DFT results

crystal, space group, system, theory, remark, result, experiment
orthorhombic Mo3Lu2O12, -, (100) slab, DFT (r2SCAN), -, adsorption energy of whole H2 in r2SCAN -0.17 eV, -
sodium neodymium osmium oxide NaNd2OsO6, "P2_1/c, #14", -, r²SCAN+rVV10, 4f moments left out, net moment 0.00 μB per atom, -
Nb-Bi compound Nb5Bi, "C2/m, #12", -, DFT (r2SCAN), -, density 9.81 g/cm³; energy above competing phases 88 meV/atom; cohesive energy 5.68 eV/atom; states at Fermi level 0.87 per eV per atom, -
C6O10N10F2, P21/c, -, r²SCAN+rVV10, -, bulk modulus 13 GPa, -
Li13P4N10Br3, "Fm-3m, #225", (311) slab, DFT (r2SCAN), perhaps lowered by a distortion, surface energy 1.14 J/m², -
zirconium copper nitride Zr4CuN2, "Cmcm, #63", S_i, DFT (r2SCAN), -, change of the cell's net moment with one S atom added 0.00 μB, -
lanthanum copper oxide La2Cu2O5, "Pbam, #55", -, DFT (r2SCAN), -, shear modulus 61 GPa; Young's modulus 159 GPa, -
Ba6Pt3Bi, P21/m, -, r²SCAN+rVV10, -, shear modulus 12 GPa; Young's modulus 33 GPa, -
ScRhAl5, P4/mmm, interstitial Cl, DFT (r2SCAN), -, binding energy of one added Cl atom -1.91 eV; volume that one added Cl atom takes up 20.4 Å³; change of the cell's net moment with one Cl atom added 0.00 μB, -
Be8AuGe7As16, "I-4, #82", (102) slab, DFT (r2SCAN), -, surface energy 0.95 J/m², -
Mg31InGe16, I-43m, -, B3LYP, -, energy of formation -0.38 eV per atom, -
yttrium arsenide Y4As3, "I-43d, #220", -, DFT (r2SCAN), -, density 5.80 g/cm³; energy above competing phases 108 meV/atom; cohesive energy 5.03 eV/atom; states at Fermi level 0.86 per eV per atom, -
calcium gallium nitride Ca3Ga2N4, "C2/c, #15", -, DFT (r2SCAN), -, density 4.27 g/cm³; energy above competing phases -36 meV/atom; cohesive energy 4.39 eV/atom, "density = 4.211 g/cm³ (α, monoclinic, X-ray density)"
ZrAsTe, "Immm, #71", -, hybrid DFT (HSE06), -, energy of formation -1.04 eV per atom, -
hafnium niobium molybdenum oxide HfNb8Mo7O32, "Fmm2, #42", -, r²SCAN+U, -, net moment 0.07 μB per atom, -
platinum tin osmium telluride Pt3Sn2OsTe6, "P-3m1, #164", -, r²SCAN+rVV10, -, energy of formation -0.30 eV per atom, -
Al31GaSb16P16, "C2, #5", -, HSEsol, -, net moment 0.00 μB per atom, -
Y-Ni-Zn compound Y3Ni2Zn9, "Immm, #71", -, DFT (r2SCAN), -, shear modulus 34 GPa; Young's modulus 90 GPa, -
barium thorium hafnium oxide Ba2ThHf6O16, "R-3, #148", -, hybrid DFT (HSE06), -, calculated least direct gap 5.91 eV; calculated band gap with spin-orbit coupling 5.68 eV, -
LaCu3Cr4O12, Im-3, neutral Cr vacancy, r²SCAN+U, -, change of the net moment by a vacancy 0.00 μB, -
ordered W0.5Mo0.5, "Cmmm, #65", (010) slab, DFT (r2SCAN), -, surface energy 3.28 J/m², -
MgZn4S5, Cmc21, (100) surface, DFT (r2SCAN), -, surface energy 0.50 J/m², -
SrMo2O4(AsO4)2, P21/c, (010) surface, the study of adsorption in HSE06 (starting from r²SCAN's structures), -, adsorption energy of OH by HSE06 2.01 eV, -
praseodymium gold telluride PrAuTe2, "Pbcm, #57", -, r²SCAN+rVV10, -, density 8.57 g/cm³; energy above competing phases 25 meV/atom, -